DFT results

| Formula | Space group | Case | Functional | Result |
|---|---|---|---|---|
| Pd5SbAs | P4/mmm | antimony-121 Mössbauer spectra | DFT-r2SCAN | isomer shift against InSb (Sb) 0.97 mm/s; quadrupole coupling (Sb) -0.94 mm/s; field gradient Vzz (Sb) 2.15 ×10²¹ V/m²; field gradient's asymmetry (Sb) 0.00 |
| cubic Na3Sb | Fm-3m | antimony-121 Mössbauer spectra | r2SCAN+rVV10 | isomer shift against InSb (Sb) 1.20 mm/s; quadrupole coupling (Sb) 0.00 mm/s |
| Sc6Ge2SbTe3 | C2/m | antimony-121 Mössbauer spectra | DFT-r2SCAN | isomer shift against InSb (Sb) 1.44 mm/s; quadrupole coupling (Sb) -0.51 mm/s; field gradient Vzz (Sb) 1.17 ×10²¹ V/m²; field gradient's asymmetry (Sb) 0.33 |
| SrRhSb | Pnma | 121Sb Mössbauer spectrum | DFT-r2SCAN | isomer shift against InSb (Sb) 1.50 mm/s; quadrupole coupling (Sb) -3.07 mm/s; field gradient Vzz (Sb) 7.00 ×10²¹ V/m²; field gradient's asymmetry (Sb) 0.20 |
| PtAgSbS3 | P212121 | antimony-121 Mössbauer spectra | DFT-r2SCAN | isomer shift against InSb (Sb) -5.08 mm/s; quadrupole coupling (Sb) 12.11 mm/s; field gradient Vzz (Sb) -27.6 ×10²¹ V/m²; field gradient's asymmetry (Sb) 0.52 |
| Ag6SbAsS6 | R3 | antimony-121 Mössbauer spectra | DFT-r2SCAN | isomer shift against InSb (Sb) -3.90 mm/s; quadrupole coupling (Sb) 10.07 mm/s; field gradient Vzz (Sb) -23.0 ×10²¹ V/m²; field gradient's asymmetry (Sb) 0.00 |
| rock-salt DySb | - | antimony-121 Mössbauer spectra | r2SCAN+rVV10 | isomer shift against InSb (Sb) 1.46 mm/s; quadrupole coupling (Sb) 0.00 mm/s |
| Y10Sb3Te3 | P-62m | 121Sb Mössbauer spectrum | r2SCAN+rVV10 | isomer shift against InSb (Sb) 1.82 mm/s; quadrupole coupling (Sb) -1.95 mm/s; field gradient Vzz (Sb) 4.45 ×10²¹ V/m²; field gradient's asymmetry (Sb) 0.36 |
| Sn3Y8SbTe4 | R-3m | antimony-121 Mössbauer spectra | r2SCAN+rVV10 | isomer shift against InSb (Sb) 1.60 mm/s; quadrupole coupling (Sb) -0.94 mm/s; field gradient Vzz (Sb) 2.16 ×10²¹ V/m²; field gradient's asymmetry (Sb) 0.00 |
| Sn6SbSe3S2 | C2/m | 121Sb Mössbauer spectrum | r2SCAN+rVV10 | isomer shift against InSb (Sb) -0.15 mm/s; quadrupole coupling (Sb) -3.87 mm/s; field gradient Vzz (Sb) 8.84 ×10²¹ V/m²; field gradient's asymmetry (Sb) 0.61 |
| Sr2GeSbTe5 | Cmc21 | 121Sb Mössbauer spectrum | r2SCAN+rVV10 | isomer shift against InSb (Sb) -6.56 mm/s; quadrupole coupling (Sb) 3.18 mm/s; field gradient Vzz (Sb) -7.25 ×10²¹ V/m²; field gradient's asymmetry (Sb) 0.32 |
| Bi2Ni4Hf3Sb2 | I-42m | antimony-121 Mössbauer spectra | DFT-r2SCAN | isomer shift against InSb (Sb) 2.27 mm/s; quadrupole coupling (Sb) -1.84 mm/s; field gradient Vzz (Sb) 4.20 ×10²¹ V/m²; field gradient's asymmetry (Sb) 0.84 |
| Pt7MgSb2 | I4/mmm | antimony-121 Mössbauer spectra | DFT-r2SCAN | isomer shift against InSb (Sb) 2.19 mm/s; quadrupole coupling (Sb) 1.29 mm/s; field gradient Vzz (Sb) -2.93 ×10²¹ V/m²; field gradient's asymmetry (Sb) 0.00 |
| Sn3Sb2Se6 | P-3 | antimony-121 Mössbauer spectra | r2SCAN+rVV10 | isomer shift against InSb (Sb) -4.66 mm/s; quadrupole coupling (Sb) 7.96 mm/s; field gradient Vzz (Sb) -18.2 ×10²¹ V/m²; field gradient's asymmetry (Sb) 0.00 |
| Co2Sc5Sb | I4/mcm | antimony-121 Mössbauer spectra | DFT-r2SCAN | isomer shift against InSb (Sb) 1.67 mm/s; quadrupole coupling (Sb) -3.48 mm/s; field gradient Vzz (Sb) 7.93 ×10²¹ V/m²; field gradient's asymmetry (Sb) 0.00 |
| Y2Ni4Ge3Sb | P-4m2 | 121Sb Mössbauer spectrum | DFT-r2SCAN | isomer shift against InSb (Sb) 1.60 mm/s; quadrupole coupling (Sb) 7.33 mm/s; field gradient Vzz (Sb) -16.7 ×10²¹ V/m²; field gradient's asymmetry (Sb) 0.00 |